Relaxed structures from a DFT study of the reaction PH3(g) → PH2* + H* (dissociative adsorption) at the two atoms of one dimer (bare Ge and bare Ge) on clean Ge0.875Sn0.125(001)-2×1, strained to the lattice of Ge (−1.9%)

They can include metastable forms and reference structures, such as a clean host or a free molecule. Learned potentials proposed many of the starting structures, and made any amorphous part.

A slab (Ge99H35PSn13), relaxed in r2SCAN+rVV10 with the first 64 atoms held:
148
Lattice="16.001 0 0 0 16.001 0 0 0 25" pbc="T T F"
H 14.001 0.708 6
H 14.001 3.292 6
H 14.001 4.708 6
H 14.001 7.292 6
H 2 0.843 6.119
H 6 0.843 6.119
H 10.001 0.843 6.119
H 2 3.157 6.119
H 6 3.157 6.119
H 10.001 3.157 6.119
H 2 4.844 6.119
H 6 4.844 6.119
H 10.001 4.844 6.119
H 2 7.157 6.119
H 6 7.157 6.119
H 10.001 7.157 6.119
H 2 8.844 6.119
H 6 8.844 6.119
H 10.001 8.844 6.119
H 14.001 8.844 6.119
H 2 11.157 6.119
H 6 11.157 6.119
H 10.001 11.157 6.119
H 14.001 11.157 6.119
H 2 12.844 6.119
H 6 12.844 6.119
H 10.001 12.844 6.119
H 14.001 12.844 6.119
H 2 15.158 6.119
H 6 15.158 6.119
H 10.001 15.158 6.119
H 14.001 15.158 6.119
Ge 2 2 7.136
Ge 6 2 7.136
Ge 10.001 2 7.136
Sn 14.001 2 7.136
Ge 2 6 7.136
Ge 6 6 7.136
Ge 10.001 6 7.136
Sn 14.001 6 7.136
Ge 2 10.001 7.136
Ge 6 10.001 7.136
Ge 10.001 10.001 7.136
Ge 14.001 10.001 7.136
Ge 2 14.001 7.136
Ge 6 14.001 7.136
Ge 10.001 14.001 7.136
Ge 14.001 14.001 7.136
Ge 0 2 8.596
Sn 4 2 8.596
Ge 8.001 2 8.596
Ge 12.001 2 8.596
Sn 0 6 8.596
Ge 4 6 8.596
Ge 8.001 6 8.596
Ge 12.001 6 8.596
Ge 0 10.001 8.596
Ge 4 10.001 8.596
Ge 8.001 10.001 8.596
Ge 12.001 10.001 8.596
Ge 0 14.001 8.596
Ge 4 14.001 8.596
Ge 8.001 14.001 8.596
Ge 12.001 14.001 8.596
Ge 7.997 0.004 10.029
Ge 12.025 0 10.03
Ge 15.925 0.001 10.011
Ge 7.882 3.999 10.002
Ge 12.093 3.991 9.994
Ge 4.025 7.998 10.009
Ge 11.98 8.004 9.988
Ge 4.019 12.007 10.005
Ge 7.978 12.005 9.994
Ge 12.031 11.996 10.026
Ge 15.97 12.002 10.014
Ge 15.992 3.899 10.115
Ge 4 4.1 10.128
Ge 0.093 8.11 10.089
Sn 7.968 7.991 10.193
Sn 4.06 15.903 10.276
Ge 2.079 8.049 11.448
Ge 1.989 12.028 11.386
Ge 9.993 11.972 11.364
Ge 10.013 15.961 11.381
Ge 1.827 0.001 11.5
Ge 14.002 3.876 11.529
Ge 1.974 4.014 11.473
Sn 10.005 3.984 11.496
Ge 14.007 12.045 11.528
Ge 6.013 12.083 11.487
Ge 13.98 15.997 11.544
Ge 5.979 4.025 11.594
Ge 5.847 7.93 11.648
Ge 10.139 8.005 11.554
Sn 14.009 8.109 11.606
Ge 6.186 15.993 11.719
Ge 9.993 13.958 12.744
Ge 10.111 10.05 12.841
Ge 2.046 10.061 12.849
Ge 1.93 14.004 12.844
Ge 10.019 1.824 12.942
Ge 1.94 2.001 12.86
Ge 1.982 6.032 12.855
Ge 10.071 6.072 13.013
Ge 13.991 14.015 12.988
Ge 5.954 2.034 13.06
Ge 13.984 1.953 13.056
Ge 5.931 5.975 13.123
Ge 6.059 13.965 13.098
Sn 14.011 5.882 13.217
Sn 6.036 10.054 13.164
Ge 14.025 10.187 13.154
Ge 11.906 13.931 14.306
Ge 3.888 1.876 14.379
Ge 0.037 2.127 14.444
Ge 0.128 10.167 14.434
Ge 11.948 10.255 14.446
Ge 0.006 13.853 14.422
Ge 3.904 14.064 14.362
Ge 8.151 14.079 14.424
Ge 11.967 2.145 14.498
Ge 3.873 6.127 14.453
Ge 8.288 9.901 14.527
Ge 0.202 5.831 14.595
Ge 3.852 9.884 14.59
Sn 8.013 1.794 14.688
Ge 11.856 5.902 14.658
Sn 8.044 6.303 14.709
Ge 3.015 3.98 15.221
Ge 9.147 12.041 15.236
Ge 11.045 0.023 15.254
Ge 1.01 8.018 15.277
Ge 2.935 12.009 15.264
Ge 0.856 15.977 15.258
Ge 9.095 4.022 15.486
Ge 11.215 8.127 15.539
Ge 0.687 3.922 16.133
Ge 3.362 7.969 16.108
Ge 0.555 12.024 16.084
Ge 11.502 12.141 16.052
Ge 11.463 3.966 16.182
Ge 8.713 15.733 16.248
Sn 3.418 15.965 16.256
Ge 8.779 8.291 16.376
H 13.817 8.307 17.548
P 12.409 8.333 17.606
H 12.196 9.532 18.313
H 12.17 7.377 18.612
